Relaxed structures from a DFT study of Si on Te's site in BiSbTe3 (P2/m)

They can include metastable forms and reference structures, such as a clean host or a free molecule. Learned potentials proposed many of the starting structures, and made any amorphous part.

A periodic cell (Bi10Sb10SiTe29, charge -2), relaxed in r2SCAN+rVV10 with forces of up to 0.13 eV/Å left:
50
Lattice="-7.5259 8.6777 0.0044 5.0161 4.3389 10.3884 2.5098 8.6777 -10.3928" pbc="T T T"
Bi -2.485 13.027 -8.402
Sb 1.57 10.898 -8.086
Te 0.135 8.628 -6.686
Te 0.114 13.041 -6.672
Te -3.787 15.191 -6.657
Si 3.732 10.849 -6.458
Te 2.438 8.714 -3.793
Te -1.232 10.832 -3.787
Te 2.456 13.01 -3.754
Te -1.208 15.16 -3.783
Te -1.235 6.502 -3.749
Te -5.108 13.028 -3.722
Sb 1.265 10.822 -2.088
Bi 5.07 12.997 -2.06
Sb 1.237 6.491 -2.021
Bi -2.538 8.686 -2
Sb -6.307 10.857 -2.017
Bi -2.503 13.008 -2.031
Sb 1.332 15.165 -2.001
Bi -2.517 17.269 -2.047
Te -3.755 15.17 -0.053
Te 0.028 4.37 -0.022
Te -3.78 6.519 -0.042
Te 0.012 8.678 -0.028
Te 3.762 10.824 -0.025
Te -3.768 10.864 -0.023
Te 0.02 13 -0.026
Te 3.762 15.166 -0.04
Te 0.016 17.353 -0.037
Sb -1.268 15.156 1.931
Sb -1.292 6.546 1.956
Bi 2.5 8.648 2.007
Sb -1.255 10.869 1.952
Sb 6.323 10.872 1.95
Bi 2.553 13.03 1.992
Bi -5.156 8.933 2.248
Bi 2.318 4.141 2.271
Te 5.122 8.642 3.634
Te -2.449 8.7 3.678
Te 1.233 10.84 3.704
Te -2.413 12.984 3.657
Te 1.229 15.184 3.698
Te 1.16 6.51 3.758
Te 3.79 6.517 6.625
Te -3.751 10.84 6.575
Te -0.074 8.677 6.682
Te -0.085 13.049 6.687
Bi 2.487 8.724 8.426
Sb -1.313 10.849 8.359
Te -2.508 13.012 10.343

A periodic cell (Bi10Sb10SiTe29), relaxed in r2SCAN+rVV10:
50
Lattice="-7.5259 8.6777 0.0044 5.0161 4.3389 10.3884 2.5098 8.6777 -10.3928" pbc="T T T"
Bi -2.494 13.006 -8.396
Sb 1.338 10.806 -8.001
Te 0.028 8.623 -6.67
Te 0.047 13.003 -6.645
Te -3.82 15.098 -6.619
Si 3.585 10.664 -6.479
Te 2.818 9.302 -4.291
Te -1.206 6.499 -3.754
Te -1.224 10.873 -3.775
Te 2.457 13.184 -3.765
Te -1.223 15.172 -3.755
Te -5.123 12.962 -3.71
Sb 1.332 10.957 -2.29
Bi -2.463 17.345 -2.091
Sb 1.179 6.312 -2.005
Sb -6.294 10.763 -2.044
Bi -2.528 13.015 -1.956
Bi 5.097 13.02 -2.018
Sb 1.277 15.221 -1.986
Bi -2.474 8.717 -1.95
Te 0.094 4.432 -0.141
Te 0.017 12.961 -0.065
Te 3.77 15.18 -0.052
Te -3.722 6.502 -0.007
Te 0.003 8.679 0.026
Te -3.791 10.834 0.01
Te 3.757 10.831 -0.013
Te -3.791 15.112 0.04
Te -0.06 17.345 -0.016
Sb -1.261 6.58 1.908
Sb -1.28 10.808 1.903
Sb 6.262 10.828 1.924
Sb -1.294 15.148 1.937
Bi 2.521 8.681 2.007
Bi 2.47 13.013 1.978
Bi -5.173 8.759 2.284
Bi 2.381 4.193 2.456
Te 5.118 8.643 3.653
Te -2.432 8.659 3.675
Te 1.206 10.848 3.721
Te -2.438 12.957 3.729
Te 1.186 15.171 3.708
Te 1.208 6.548 3.815
Te 3.808 6.486 6.607
Te -3.617 10.856 6.644
Te -0.089 8.677 6.673
Te -0.036 13.008 6.679
Bi 2.464 8.679 8.375
Sb -1.232 10.889 8.404
Te -2.483 12.994 10.359

A periodic cell (Bi10Sb10SiTe29, charge -1, atomic moments summing to 0.6 μB), relaxed in r2SCAN+rVV10:
50
Lattice="-7.5259 8.6777 0.0044 5.0161 4.3389 10.3884 2.5098 8.6777 -10.3928" pbc="T T T"
Bi -2.489 13.016 -8.413
Sb 1.493 10.887 -8.027
Te 0.113 8.661 -6.672
Te 0.093 13.033 -6.661
Te -3.797 15.162 -6.632
Si 3.718 10.837 -6.505
Te -1.218 6.513 -3.766
Te 2.479 8.758 -3.81
Te -1.224 10.845 -3.781
Te 2.468 13.007 -3.756
Te -1.211 15.167 -3.774
Te -5.109 13.029 -3.727
Sb 1.275 10.826 -2.119
Bi 5.091 12.994 -2.052
Sb 1.218 6.459 -2.024
Bi -2.524 8.693 -1.992
Sb -6.301 10.831 -2.038
Bi -2.514 13.008 -2.008
Sb 1.325 15.168 -2.021
Bi -2.513 17.278 -2.039
Te 0.047 4.385 -0.065
Te -3.773 6.51 -0.047
Te 0.003 8.674 -0.018
Te 3.768 10.838 -0.018
Te -3.776 10.853 -0.014
Te 0.007 13.012 -0.01
Te -3.765 15.175 -0.043
Te 3.765 15.175 -0.049
Te 0.014 17.346 -0.023
Sb -1.279 6.549 1.929
Sb -1.272 10.866 1.925
Sb 6.317 10.87 1.947
Sb -1.269 15.169 1.919
Bi 2.511 8.673 2.009
Bi 2.519 13.037 1.99
Bi 2.348 4.188 2.309
Bi -5.154 8.874 2.277
Te -2.441 8.683 3.675
Te 5.121 8.676 3.653
Te 1.211 10.848 3.721
Te -2.426 12.984 3.679
Te 1.199 15.188 3.71
Te 1.169 6.528 3.778
Te 3.813 6.504 6.6
Te -3.729 10.832 6.587
Te -0.073 8.659 6.668
Te -0.074 13.023 6.668
Bi 2.494 8.703 8.401
Sb -1.291 10.86 8.363
Te -2.475 12.991 10.32

A periodic cell (Bi10Sb10SiTe29, charge -2), relaxed in r2SCAN+rVV10:
50
Lattice="-7.5259 8.6777 0.0044 5.0161 4.3389 10.3884 2.5098 8.6777 -10.3928" pbc="T T T"
Sb 1.265 10.86 -8.393
Bi -2.525 13.054 -8.34
Te 0.096 8.682 -6.682
Te 0.092 13.006 -6.675
Te -3.783 15.232 -6.66
Te -1.238 6.544 -3.755
Te 2.422 8.696 -3.72
Te -1.253 10.839 -3.688
Te 2.41 13.018 -3.706
Te -1.239 15.142 -3.732
Te -5.103 12.981 -3.641
Sb 1.176 6.485 -2.063
Bi -2.491 17.323 -2.056
Sb 1.251 10.837 -1.991
Bi 5.041 13.039 -2.037
Sb 1.202 15.18 -2.036
Bi -2.595 8.835 -1.795
Bi -2.617 12.858 -1.81
Sb -6.081 10.852 -1.748
Te -0.019 4.362 -0.014
Te -3.764 6.471 0.005
Te 3.761 6.55 -0.006
Te 0.016 8.659 0.013
Si -3.764 10.847 -0.002
Te 3.759 10.838 0.003
Te 0.01 13.029 -0.013
Te 7.511 13.007 0.009
Te 3.764 15.199 -0.011
Te -0.003 17.36 0
Bi 2.603 4.172 1.779
Bi -4.901 8.838 1.8
Sb -1.42 10.847 1.777
Sb 6.328 10.862 2.033
Bi 2.49 13.003 2.02
Sb -1.259 15.199 1.978
Sb -1.168 6.538 2.07
Bi 2.468 8.707 2.103
Te -2.432 8.714 3.645
Te -2.443 12.976 3.62
Te 1.256 2.177 3.684
Te 5.112 8.648 3.712
Te 1.153 10.879 3.719
Te 1.236 6.475 3.757
Te 1.2 15.18 3.753
Te -3.711 10.86 6.638
Te 3.856 6.48 6.659
Te -0.103 8.71 6.68
Te -0.072 13.06 6.773
Bi 2.553 8.641 8.276
Sb -1.246 10.846 8.417

A periodic cell (Bi10Sb10SiTe29), relaxed in r2SCAN+rVV10:
50
Lattice="-7.5259 8.6777 0.0044 5.0161 4.3389 10.3884 2.5098 8.6777 -10.3928" pbc="T T T"
Te 2.506 8.705 -10.36
Sb 1.21 10.828 -8.394
Bi -2.479 13.016 -8.431
Te 0.051 8.591 -6.76
Te 0.069 13.009 -6.702
Te -3.801 15.178 -6.663
Te 3.579 10.723 -6.461
Te -1.099 10.69 -3.94
Te -1.063 15.308 -3.933
Te -1.2 6.484 -3.778
Te 2.454 8.606 -3.675
Te -5.119 13.01 -3.686
Te 2.433 13.014 -3.695
Bi -2.361 12.85 -2.29
Bi -2.421 8.638 -2.149
Sb 1.237 15.209 -2.074
Bi -2.42 17.272 -2.108
Sb 1.297 10.801 -2.011
Bi 5.066 13.017 -2.032
Sb 1.256 6.484 -1.935
Sb -6.051 11.05 -1.681
Te 0.017 13.016 -0.113
Te -3.751 6.58 0.014
Te -0.009 8.664 -0.017
Te 3.742 10.758 -0.013
Si -3.764 11.799 -0.019
Te -3.766 14.609 0.005
Te 3.772 15.183 0.001
Te -0.012 17.302 0.003
Te -0.022 4.375 0.094
Sb -1.581 11.02 1.666
Sb 6.264 10.833 1.911
Bi 2.466 12.932 1.992
Sb -1.214 15.157 2.025
Sb -1.248 6.633 2.107
Bi -5.104 8.703 2.134
Bi 2.413 8.676 2.105
Bi 2.325 4.23 2.301
Te 5.107 8.63 3.659
Te -2.461 8.802 3.66
Te 1.19 10.815 3.704
Te -2.426 12.958 3.711
Te 1.224 15.161 3.741
Te 1.102 6.629 3.944
Te 3.85 6.479 6.684
Te -0.037 8.773 6.726
Te -3.731 10.82 6.68
Te -0.081 13.087 6.784
Bi 2.537 8.611 8.373
Sb -1.179 10.897 8.466

A periodic cell (Bi10Sb10SiTe29, charge -2), relaxed in r2SCAN+rVV10:
50
Lattice="-7.5259 8.6777 0.0044 5.0161 4.3389 10.3884 2.5098 8.6777 -10.3928" pbc="T T T"
Sb 1.372 10.653 -8.681
Bi -2.461 13.046 -8.297
Te 0.135 8.677 -6.804
Te 3.683 10.816 -6.716
Te 0.118 12.98 -6.718
Te -3.828 15.237 -6.682
Te -1.206 6.495 -3.795
Te -1.211 10.839 -3.784
Te -1.217 15.201 -3.793
Te 2.424 8.701 -3.679
Te -5.126 12.999 -3.66
Te 2.459 13.009 -3.658
Bi -2.531 13.011 -2.073
Sb 1.271 15.166 -2.072
Sb 1.252 6.451 -2.031
Bi -2.481 8.662 -2.039
Sb 1.242 10.869 -1.972
Bi -2.485 17.342 -2.024
Bi 5.182 13.008 -1.843
Sb -6.422 10.654 -1.746
Te -0.007 4.354 -0.023
Te -3.742 6.49 0.01
Te 3.76 6.507 -0.004
Te 0.002 8.673 0.001
Te 3.741 10.834 0.008
Te -3.744 10.857 -0.014
Te -0.004 13.021 -0.012
Si 7.523 13.011 -0.009
Te 3.736 15.202 -0.018
Te 0.004 17.34 0.015
Sb 6.411 11.017 1.745
Bi -5.189 8.677 1.834
Bi 2.477 4.344 2.019
Sb -1.247 10.815 1.96
Bi 2.474 13.027 2.03
Sb -1.255 15.229 2.02
Sb -1.277 6.515 2.066
Bi 2.522 8.679 2.065
Te -2.463 8.684 3.645
Te 5.124 8.696 3.647
Te -2.428 12.992 3.672
Te 1.212 6.491 3.787
Te 1.208 10.852 3.775
Te 1.204 15.197 3.789
Te 3.826 6.451 6.673
Te -0.127 8.719 6.713
Te -3.69 10.87 6.704
Te -0.142 13.01 6.793
Bi 2.46 8.644 8.293
Sb -1.372 11.014 8.657

A periodic cell (Bi10Sb10SiTe29), relaxed in r2SCAN+rVV10:
50
Lattice="-7.5259 8.6777 0.0044 5.0161 4.3389 10.3884 2.5098 8.6777 -10.3928" pbc="T T T"
Bi -2.516 13.121 -8.275
Sb 1.107 10.724 -8.173
Te -3.818 15.324 -6.658
Te 3.698 10.799 -6.613
Te -0.037 8.533 -6.548
Te 0.015 13.127 -6.537
Te -4.973 13.229 -3.869
Te -1.202 6.448 -3.754
Te -1.213 10.843 -3.763
Te -1.152 15.244 -3.744
Te 2.418 8.682 -3.624
Te 2.498 12.992 -3.638
Sb -6.158 10.652 -2.216
Sb 1.304 6.451 -2.113
Bi -2.517 13.044 -2.106
Bi -2.446 8.645 -2.035
Sb 1.276 10.862 -1.967
Sb 1.25 15.104 -1.976
Bi -2.419 17.367 -1.962
Bi 5.233 13.163 -1.783
Si -0.009 1.016 -0.051
Te -3.728 10.869 -0.085
Te 0.002 3.782 0.007
Te -3.757 6.499 -0.007
Te -0.016 8.655 0.018
Te 3.771 10.871 0.004
Te -0.007 13.031 -0.003
Te -3.773 15.15 0.012
Te 0.018 17.359 0.024
Te 3.722 15.218 0.079
Bi -5.355 8.824 1.702
Sb -1.209 15.164 1.922
Bi 2.469 8.672 1.979
Sb -1.272 10.767 1.95
Bi 2.441 12.997 2.032
Bi 2.523 4.316 2.078
Sb -1.315 6.514 2.091
Sb 6.234 10.837 2.127
Te -2.486 8.637 3.606
Te 5.123 8.663 3.658
Te 1.172 10.794 3.716
Te -2.429 12.98 3.697
Te 1.228 6.495 3.77
Te 1.2 15.193 3.756
Te 3.807 6.497 6.606
Te -0.003 12.844 6.562
Te -0.074 8.669 6.693
Te -3.728 10.889 6.694
Sb -1.216 10.768 8.277
Bi 2.553 8.641 8.418

A periodic cell (Bi10Sb10SiTe29), relaxed in r2SCAN+rVV10 with forces of up to 0.10 eV/Å left:
50
Lattice="-7.5259 8.6777 0.0044 5.0161 4.3389 10.3884 2.5098 8.6777 -10.3928" pbc="T T T"
Bi -2.456 12.978 -8.411
Sb 1.356 10.899 -8.197
Te 0.05 8.633 -6.676
Si 3.595 10.987 -6.661
Te 0.084 13.034 -6.706
Te -3.782 15.119 -6.604
Te 2.878 12.273 -4.452
Te 2.423 8.426 -3.852
Te -1.266 6.487 -3.764
Te -1.215 10.804 -3.838
Te -1.229 15.148 -3.756
Te -5.113 12.968 -3.714
Sb 1.346 10.669 -2.434
Bi 5.141 12.902 -2.153
Bi -2.539 17.239 -2.058
Sb 1.181 6.382 -2.015
Bi -2.501 8.671 -1.986
Sb -6.298 10.831 -1.988
Bi -2.513 12.972 -2
Sb 1.241 15.342 -1.89
Te 0.051 8.691 -0.085
Te -3.752 15.169 -0.086
Te 3.711 15.163 -0.055
Te 0.036 17.273 -0.134
Te -0.008 4.301 0.003
Te -3.749 6.562 0.037
Te -3.808 10.836 0.01
Te 3.82 10.827 -0.029
Te -0.018 12.961 0
Sb -1.236 6.584 1.913
Sb -1.265 10.871 1.905
Bi 2.478 12.994 1.937
Sb -1.256 15.091 1.91
Bi 2.531 8.683 1.99
Sb 6.213 10.887 2.061
Bi 2.38 4.275 2.214
Bi -5.135 8.796 2.358
Te -2.426 8.644 3.693
Te 5.101 8.644 3.673
Te 1.194 10.823 3.694
Te -2.422 12.969 3.663
Te 1.209 15.152 3.678
Te 1.213 6.577 3.766
Te 3.808 6.516 6.606
Te -3.574 10.792 6.629
Te -0.079 8.659 6.698
Te -0.058 13.051 6.68
Bi 2.5 8.659 8.38
Sb -1.205 10.923 8.383
Te -2.528 12.955 10.306

A periodic cell (Bi20Sb20SiTe59, charge -1, atomic moments summing to 0.6 μB), relaxed in r2SCAN+rVV10:
100
Lattice="10.0357 4.3389 -10.3972 -2.5098 13.0166 10.3928 12.5419 4.3389 10.384" pbc="T T T"
Te 7.619 4.322 -6.665
Si 11.221 6.508 -6.573
Te 6.343 6.51 -3.756
Te 13.86 6.522 -3.78
Te 10.007 4.395 -3.744
Te 10.011 8.656 -3.749
Bi 12.587 8.718 -2.07
Sb 8.775 10.852 -2.069
Bi 5.012 4.326 -2
Sb 8.781 6.52 -2.031
Sb 16.312 6.52 -2.035
Te 3.759 2.179 -0.009
Te 7.539 4.345 -0.019
Te 3.755 6.49 -0.012
Te 11.303 6.517 -0.012
Te 7.534 8.672 -0.009
Te 15.071 8.681 -0.007
Te 11.294 10.853 -0.012
Te 7.53 13.007 -0.016
Bi 10.035 4.348 2.003
Sb 6.264 6.501 1.969
Sb 13.822 6.511 1.966
Bi 2.512 8.655 2.023
Bi 10.025 8.677 2.007
Bi 17.579 8.698 1.998
Sb 6.296 10.839 1.974
Sb 13.815 10.852 1.967
Bi 10.046 13.041 1.999
Bi 17.572 13.013 1.999
Sb 6.301 15.194 1.961
Sb 13.801 15.208 1.955
Bi 2.385 4.186 2.292
Sb 21.535 10.865 2.326
Bi 9.918 17.525 2.273
Te 5.088 4.309 3.703
Te 8.704 6.501 3.726
Te 16.259 6.514 3.722
Te 5.095 8.662 3.679
Te 12.619 8.673 3.664
Te 16.248 10.85 3.727
Te 8.726 10.857 3.725
Te 5.102 13.012 3.663
Te 12.625 13.023 3.661
Te 20.146 13.032 3.727
Te 16.241 15.185 3.705
Te 12.611 17.367 3.685
Te 1.169 6.513 3.789
Te 8.707 15.178 3.765
Te 3.844 6.541 6.645
Te 11.368 6.515 6.636
Te 11.367 10.847 6.639
Te 3.832 10.868 6.634
Te 3.826 15.196 6.635
Te 11.367 15.198 6.628
Te 18.879 15.175 6.623
Te 7.481 4.359 6.706
Te -0.066 8.689 6.688
Te 7.481 8.69 6.7
Te 14.979 8.683 6.7
Te 7.464 13.028 6.68
Te 14.985 13.033 6.688
Te 14.99 17.369 6.679
Bi 10.052 13.017 8.341
Sb 6.264 15.2 8.348
Bi 17.586 17.344 8.32
Bi 10.077 4.348 8.386
Sb 6.322 6.524 8.43
Sb 13.79 6.514 8.409
Bi 2.495 8.724 8.374
Bi 10.073 8.673 8.385
Sb 6.257 10.842 8.365
Sb 13.78 10.812 8.433
Sb -1.266 10.886 8.44
Bi 2.496 13.034 8.39
Bi 17.533 12.958 8.386
Sb 13.804 15.175 8.372
Bi 10.055 17.37 8.353
Te 8.8 6.51 10.37
Te 5.03 8.691 10.385
Te 12.567 8.692 10.366
Te 1.236 10.871 10.373
Te 8.795 10.859 10.381
Te -2.484 13.006 10.377
Te 5.032 13.039 10.362
Te 12.543 13.014 10.382
Te 8.791 15.196 10.37
Te 16.306 15.181 10.382
Te 12.551 17.36 10.381
Te 16.313 19.519 10.379
Sb 11.315 10.846 12.359
Bi 7.522 13.031 12.401
Sb 3.763 15.197 12.351
Sb 11.3 15.19 12.363
Bi 15.045 17.35 12.403
Te 10.108 13.003 14.056
Te 6.197 15.188 14.116
Te 13.736 15.167 14.121
Te 10.108 17.346 14.062
Te 8.854 15.197 17.028
Te 12.465 17.371 17.09

A periodic cell (Bi20Sb20SiTe59, charge -2), relaxed in r2SCAN+rVV10:
100
Lattice="10.0357 4.3389 -10.3972 -2.5098 13.0166 10.3928 12.5419 4.3389 10.384" pbc="T T T"
Te 7.622 4.322 -6.665
Si 11.224 6.511 -6.464
Te 9.997 4.368 -3.772
Te 6.34 6.501 -3.775
Te 13.855 6.51 -3.812
Te 9.997 8.649 -3.765
Bi 12.585 8.726 -2.084
Sb 8.769 10.838 -2.072
Bi 5.002 4.326 -2.004
Sb 8.777 6.518 -2.049
Sb 16.29 6.519 -2.049
Te 3.757 2.175 -0.02
Te 7.533 4.342 -0.033
Te 3.75 6.489 -0.029
Te 11.297 6.515 -0.018
Te 7.529 8.662 -0.022
Te 15.06 8.678 -0.013
Te 11.288 10.846 -0.013
Te 7.528 13.007 -0.015
Bi 10.026 4.351 1.997
Sb 6.244 6.483 1.967
Sb 13.818 6.518 1.96
Bi 2.494 8.625 2.017
Bi 10.018 8.681 2.003
Bi 17.597 8.697 1.999
Sb 6.287 10.836 1.972
Sb 13.812 10.86 1.955
Bi 17.579 13.001 2.008
Bi 10.029 13.066 1.998
Sb 6.296 15.199 1.968
Sb 13.777 15.225 1.957
Bi 2.354 4.119 2.282
Sb 21.61 10.843 2.305
Bi 9.877 17.581 2.269
Te 5.067 4.322 3.709
Te 8.692 6.51 3.729
Te 16.249 6.523 3.729
Te 5.08 8.662 3.673
Te 12.613 8.688 3.668
Te 8.715 10.865 3.729
Te 16.247 10.855 3.735
Te 5.088 13.012 3.665
Te 12.611 13.036 3.661
Te 20.162 13.043 3.722
Te 16.234 15.194 3.72
Te 12.6 17.402 3.695
Te 1.164 6.502 3.789
Te 8.689 15.2 3.774
Te 3.831 6.527 6.628
Te 11.356 6.499 6.634
Te 3.825 10.849 6.627
Te 11.364 10.833 6.627
Te 3.818 15.179 6.625
Te 11.359 15.185 6.608
Te 18.87 15.174 6.612
Te 7.468 4.339 6.699
Te -0.071 8.683 6.691
Te 7.467 8.67 6.696
Te 14.978 8.668 6.689
Te 7.458 13.009 6.668
Te 14.982 13.017 6.674
Te 14.988 17.352 6.669
Bi 10.05 13.009 8.338
Sb 6.262 15.211 8.337
Bi 17.581 17.341 8.328
Bi 10.05 17.376 8.332
Bi 10.062 4.346 8.392
Sb 6.314 6.521 8.442
Sb 13.785 6.503 8.407
Bi 2.487 8.73 8.388
Bi 10.069 8.666 8.389
Sb 6.251 10.847 8.369
Sb 13.783 10.805 8.434
Sb -1.271 10.875 8.447
Bi 2.491 13.037 8.396
Bi 17.527 12.95 8.388
Sb 13.799 15.171 8.363
Te 8.771 6.516 10.354
Te 5.022 8.689 10.389
Te 12.557 8.687 10.367
Te 1.243 10.868 10.376
Te 8.785 10.854 10.377
Te -2.498 13.015 10.382
Te 5.02 13.034 10.367
Te 12.542 13.018 10.37
Te 8.782 15.192 10.362
Te 16.298 15.174 10.376
Te 12.541 17.357 10.373
Te 16.304 19.519 10.383
Sb 11.309 10.834 12.38
Bi 7.507 13.02 12.405
Sb 3.746 15.204 12.372
Sb 11.294 15.187 12.358
Bi 15.036 17.345 12.4
Te 10.1 13.027 14.065
Te 6.195 15.199 14.126
Te 13.728 15.169 14.124
Te 10.106 17.363 14.062
Te 8.851 15.191 17.032
Te 12.471 17.353 17.089

A periodic cell (Bi20Sb20SiTe59), relaxed in r2SCAN+rVV10:
100
Lattice="10.0357 4.3389 -10.3972 -2.5098 13.0166 10.3928 12.5419 4.3389 10.384" pbc="T T T"
Te 7.548 4.287 -6.623
Si 11.114 6.296 -6.54
Te 10.377 5.022 -4.334
Te 6.306 6.513 -3.776
Te 13.998 6.576 -3.79
Te 9.985 8.829 -3.752
Sb 8.812 6.659 -2.226
Sb 8.751 10.929 -2.063
Bi 5.025 4.3 -1.968
Sb 16.378 6.53 -2.04
Bi 12.621 8.763 -2.043
Te 7.563 8.605 -0.059
Te 3.752 2.164 0.019
Te 7.542 4.34 0.002
Te 3.741 6.435 0.035
Te 11.315 6.516 -0.042
Te 15.064 8.679 -0.025
Te 11.305 10.852 -0.03
Te 7.518 13.033 0.03
Te 7.55 17.351 0.035
Sb 6.291 6.498 1.928
Sb 13.792 6.494 1.931
Sb 13.826 10.816 1.947
Bi 10.049 4.351 1.99
Bi 2.521 8.651 2.023
Bi 10.046 8.651 1.983
Bi 17.568 8.671 2.024
Sb 6.279 10.818 2.005
Bi 10.008 13.012 2.011
Bi 17.562 13 2.011
Sb 6.286 15.168 1.959
Sb 13.769 15.145 2.103
Sb 21.427 10.775 2.322
Bi 9.94 17.394 2.271
Bi 2.369 4.137 2.5
Te 5.112 4.337 3.733
Te 8.73 6.515 3.717
Te 16.239 6.505 3.725
Te 5.103 8.667 3.678
Te 12.628 8.689 3.654
Te 8.734 10.836 3.73
Te 16.234 10.847 3.732
Te 5.08 12.985 3.664
Te 12.616 13.006 3.697
Te 20.128 13.024 3.739
Te 16.261 15.202 3.734
Te 12.629 17.366 3.723
Te 1.179 6.527 3.834
Te 8.709 15.116 3.799
Te 3.859 6.539 6.631
Te 11.374 6.509 6.646
Te 3.825 10.842 6.618
Te 11.383 15.179 6.602
Te 18.852 15.168 6.636
Te 7.526 4.35 6.707
Te 7.514 8.638 6.688
Te -0.081 8.717 6.697
Te 14.993 8.656 6.721
Te 11.373 10.828 6.656
Te 7.456 12.972 6.691
Te 14.986 12.987 6.704
Te 3.813 15.139 6.66
Te 15.018 17.341 6.679
Bi 10.13 17.461 8.218
Sb 6.257 10.752 8.308
Bi 17.588 17.353 8.327
Bi 10.096 4.35 8.398
Sb 6.329 6.521 8.446
Sb 13.795 6.514 8.41
Bi 2.506 8.715 8.365
Bi 10.107 8.66 8.43
Bi 17.514 12.945 8.419
Bi 2.426 13.01 8.4
Bi 10.058 13.016 8.357
Sb 6.17 14.993 8.446
Sb 13.802 15.156 8.36
Sb 13.775 10.789 8.458
Sb -1.278 10.893 8.485
Te 5.064 13.077 10.291
Te 12.506 17.359 10.327
Te 8.771 6.506 10.377
Te 5.038 8.695 10.373
Te 12.587 8.664 10.42
Te 1.268 10.848 10.382
Te 8.804 10.852 10.396
Te 12.546 13.001 10.388
Te 8.813 15.207 10.365
Te 16.299 15.163 10.391
Te 16.341 19.521 10.416
Sb 11.305 10.809 12.349
Sb 3.776 15.257 12.339
Bi 7.564 13.057 12.406
Sb 11.287 15.175 12.353
Bi 15.026 17.342 12.419
Te 10.113 13.014 14.061
Te 6.217 15.217 14.114
Te 13.734 15.168 14.125
Te 10.115 17.365 14.053
Te 8.859 15.19 17.042
Te 12.442 17.346 17.093

A periodic cell (Bi20Sb20SiTe59), relaxed in r2SCAN+rVV10:
100
Lattice="10.0357 4.3389 -10.3972 -2.5098 13.0166 10.3928 12.5419 4.3389 10.384" pbc="T T T"
Te 7.574 4.331 -6.646
Si 11.111 6.7 -6.609
Te 10.405 7.973 -4.382
Te 6.336 6.467 -3.799
Te 14.018 6.452 -3.757
Te 10.03 4.16 -3.743
Sb 8.852 6.367 -2.292
Bi 12.657 8.618 -2.205
Bi 5.008 4.301 -1.969
Sb 16.382 6.515 -2
Sb 8.712 11.058 -1.935
Te 7.58 4.382 -0.068
Te 15.016 8.677 -0.07
Te 7.592 12.96 -0.083
Te 3.759 2.184 0.036
Te 3.788 6.517 -0.023
Te 11.323 6.503 -0.039
Te 7.571 8.66 -0.004
Te 11.316 10.834 0.006
Te 15.047 13.019 0.008
Te 7.581 17.368 0.044
Te 11.261 15.235 0.057
Sb 13.797 6.486 1.932
Bi 10.057 4.354 1.987
Sb 6.301 6.514 1.958
Bi 10.048 8.646 2.007
Bi 2.523 8.685 2.007
Bi 17.548 8.691 1.996
Sb 6.336 10.754 1.956
Sb 13.806 10.831 1.977
Bi 10.105 12.982 2.006
Bi 17.552 13.015 1.999
Sb 13.806 15.186 1.961
Sb 6.274 15.262 2.087
Sb 21.439 10.944 2.24
Bi 2.425 4.297 2.251
Bi 9.916 17.518 2.434
Te 5.111 4.333 3.709
Te 8.729 6.483 3.732
Te 16.257 6.503 3.712
Te 12.63 8.64 3.664
Te 5.109 8.659 3.675
Te 8.747 10.812 3.724
Te 16.254 10.827 3.733
Te 5.133 12.997 3.683
Te 12.636 12.985 3.681
Te 20.102 13.065 3.72
Te 16.259 15.169 3.732
Te 12.647 17.366 3.706
Te 1.19 6.58 3.783
Te 8.749 15.14 3.824
Te 3.842 6.549 6.635
Te 11.381 10.84 6.64
Te 11.388 15.173 6.644
Te 7.521 4.362 6.723
Te 11.377 6.53 6.66
Te 7.492 8.688 6.71
Te 14.996 8.684 6.71
Te -0.071 8.757 6.742
Te 3.819 10.87 6.666
Te 7.47 12.984 6.699
Te 15.026 13.015 6.703
Te 3.816 15.156 6.666
Te 18.902 15.227 6.65
Te 15.008 17.372 6.673
Bi 10.063 12.994 8.347
Bi 17.566 17.381 8.303
Bi 10.104 4.371 8.417
Sb 6.329 6.521 8.426
Sb 13.79 6.547 8.44
Bi 2.5 8.723 8.411
Bi 10.075 8.684 8.397
Sb 6.25 10.819 8.385
Sb 13.811 10.833 8.415
Sb -1.248 10.976 8.438
Bi 2.503 13.034 8.435
Bi 17.595 12.973 8.402
Sb 6.249 15.115 8.393
Sb 13.833 15.161 8.386
Bi 10.114 17.317 8.417
Te 8.772 6.51 10.365
Te 12.564 8.701 10.404
Te 8.795 10.855 10.398
Te 5.024 12.996 10.414
Te 12.562 13.022 10.382
Te 8.806 15.176 10.376
Te 16.343 15.187 10.35
Te 12.588 17.347 10.378
Te 16.387 19.515 10.426
Sb 11.31 10.881 12.362
Bi 7.525 13.021 12.436
Sb 3.77 15.22 12.358
Sb 11.324 15.196 12.378
Bi 15.098 17.361 12.438
Te 10.118 13.029 14.071
Te 6.218 15.204 14.114
Te 13.761 15.179 14.127
Te 10.118 17.353 14.057
Te 8.873 15.239 17.039
Te 12.496 17.414 17.11

A periodic cell (Bi10Sb10SiTe29), relaxed in HSE06:
50
Lattice="-7.5259 8.6777 0.0044 5.0161 4.3389 10.3884 2.5098 8.6777 -10.3928" pbc="T T T"
Bi -2.487 13.001 -8.385
Sb 1.314 10.814 -7.981
Te 0.044 8.627 -6.691
Te -3.828 15.103 -6.658
Te 0.036 12.985 -6.641
Si 3.579 10.676 -6.501
Te 2.864 9.393 -4.321
Te -1.219 10.876 -3.755
Te 2.455 13.199 -3.756
Te -1.225 6.486 -3.724
Te -5.126 12.934 -3.699
Te -1.219 15.168 -3.72
Sb 1.336 10.982 -2.332
Sb -6.294 10.755 -2.058
Bi -2.433 17.35 -2.091
Sb 1.155 6.252 -2.006
Bi 5.108 13.024 -1.993
Sb 1.289 15.219 -1.991
Bi -2.479 8.721 -1.937
Bi -2.532 13.012 -1.936
Te 0.092 4.428 -0.144
Te 0.017 12.952 -0.059
Te 3.755 15.177 -0.058
Te -3.71 6.497 -0.007
Te -0.019 8.669 0.05
Te -3.776 10.833 0.005
Te 3.761 10.826 -0.001
Te -3.786 15.104 0.041
Te -0.071 17.348 -0.013
Sb -1.262 6.602 1.9
Sb -1.285 10.811 1.897
Sb 6.252 10.828 1.9
Sb -1.314 15.155 1.933
Bi 2.53 8.683 2.012
Bi 2.47 13.013 1.975
Bi -5.176 8.754 2.29
Bi 2.39 4.207 2.476
Te 5.129 8.649 3.625
Te -2.436 8.661 3.65
Te 1.211 10.848 3.687
Te -2.437 12.959 3.716
Te 1.181 15.17 3.671
Te 1.203 6.546 3.811
Te 3.81 6.476 6.639
Te -0.081 8.657 6.688
Te -3.604 10.859 6.679
Te -0.048 13.005 6.705
Bi 2.457 8.684 8.386
Sb -1.234 10.887 8.4
Te -2.477 12.977 10.343
